Calculated properties

At the r²SCAN level, YGa2 [P6/mmm, No. 191] shows a total magnetic moment per atom of 0.00 μB/atom. According to r2SCAN+rVV10, BaMg5Pd2 [Immm, No. 71] has a total magnetic moment per atom of 0.00 μB/atom. According to r²SCAN, Cu3SiS4 [I-42m, No. 121] has a density of 4.14 g/cm3, an energy relative to competing phases of -18 meV/atom, an atomization energy per atom of 4.05 eV atom⁻¹ and a D(E_F) of 0.83 per eV per atom. At the r²SCAN level, CaCu3Ge2 [P6/mmm, No. 191] shows an E_form of -0.17 eV atom⁻¹. According to r2SCAN+rVV10, CsTlSiS3 [C2/m, No. 12] has an electron density-of-states effective mass of 1.78 m₀, a hole density-of-states effective mass of 3.06 m₀, a closest approach in energy of the next band to the lowest conduction band in the vicinity of the CBM of 0.81 eV, a smallest principal value of the conduction-band effective mass tensor of 0.71 m₀, an electron effective mass in the heaviest direction of 2.08 m₀ and an energy separation between the CBM and the opposite-spin conduction band edge of 0.00 eV. According to r²SCAN, BaLaPb6 [P4/mmm, No. 123] has an E_form of -0.51 eV atom⁻¹. According to r2SCAN, from the optical spectrum, Hf3Cu4Si4 [Immm, No. 71] has a ħω_p (Drude) of 3.66 eV. At the r²SCAN level, Ni3Au4 [I4/mmm, No. 139] (remark: the magnetic order is undecided) shows a total magnetic moment per atom of 0.17 μB/atom.